PBE+D3(BJ) predicts that a neutral Bi-on-Sb antisite defect (site 2 of 3) in BiSb₃Se₂Te₄ (P1, no. 1) (30-atom supercell, elemental reference states) has a defect formation energy of -0.26 eV.